Calculations on Na3PdRh3O8 [R-3m] with r2SCAN shifted to the HSE06 gap yield an ordinary-ray index of refraction at a wavelength of 589 nm of 3.11 and a RI at 589 nm (along c) of 2.38. Calculations on FrAlH2 [Cmcm] with DFT (r2SCAN) yield a ⟨V_Bader⟩(Fr) of 45.5 Å³, a ⟨V_Bader⟩(Al) of 21.4 Å³ and a ⟨V_Bader⟩(H) of 15.7 Å³.